Crystal & Case & Functional & Remark & Result \\
\hline
interstitial hydrogen near the interface between amorphous HfO$_2$ and the underlying amorphous InGaZnO$_4$ & 3.3 Å into the amorphous HfO2 from interface 2, bonded to 1 O at charge +1, bonded to 1 Hf + 1 In at charge -1 & r2SCAN & one site in one model; one charge is only metastable; its depth differs with its charge; the same calculation in HSE06 missed its lab check & Fermi level above the amorphous InGaZnO$_4$ VBM at which charge states +1 and -1 have equal formation energy 2.77 eV \\
the reaction Ru(C6H6)(chd)(g) + 1/2 O2(g) → Ru(s) + 2 C6H6(g) + H2O(g) & chd: 1,3-cyclohexadiene & rev-vdW-DF2 & this method missed its lab check, putting depositions too far uphill & reaction energy (electronic) -3.46 eV; free energy of reaction, ΔG$_r$, at 200 °C and a partial pressure of 1 bar for each gas -4.56 eV; free energy of reaction, ΔG$_r$, at 300 °C and a partial pressure of 1 bar for each gas -4.78 eV; free energy of reaction, ΔG$_r$, at 400 °C and a partial pressure of 1 bar for each gas -5.00 eV \\